DFT results

HSE run on hexagonal SrZnGe [#187] finished: volume = 25.1 Å³/atom
r²SCAN run on Ni2HfSi [Pmma] finished: volume = 13.4 Å³/atom
r²SCAN+D3(BJ) run on orthorhombic CaLa2Zn [#71] finished: volume = 30.6 Å³/atom
r²SCAN run on ScZrBi [P4/nmm] finished: volume = 24.4 Å³/atom
GGA-PBEsol run on orthorhombic Ta2Ti2Mo5 [#42] finished: volume = 15.8 Å³/atom
r²SCAN run on monoclinic Ca5MnP4 [#8] (remark: not the ground state) finished: volume = 24.3 Å³/atom
PBE0 run on orthorhombic Ba4TeSeH4 [#65] finished: volume = 25.6 Å³/atom
r²SCAN run on cubic BaSrScTiO6 [#216] finished: volume = 13.2 Å³/atom
PET-OMat-S (machine-learned potential) run on rhombohedral Co4ZnGa3 [#166] finished: volume = 11.9 Å³/atom
WC run on Li4Si2TeSe4S [Cm] finished: volume = 23.4 Å³/atom
GGA-PBEsol run on rhombohedral CuMnNiGeO6 [#146] (remark: not the ground state; doubtful) finished: volume = 9.5 Å³/atom
vdW-DF3-opt1 run on WS2O [Cmme] finished: volume = 22.6 Å³/atom
PET-MAD-S 1.6 (machine-learned potential) run on HfMoO5 [Pm] finished: volume = 13.1 Å³/atom
SCAN run on antiperovskite Sr3NBi finished: volume = 28.5 Å³/atom
r²SCAN run on cubic Rb2MnI6 [#225] finished: volume = 40.6 Å³/atom
rev-vdW-DF2 run on triclinic Sn3Se2S4 [#2] finished: volume = 24.2 Å³/atom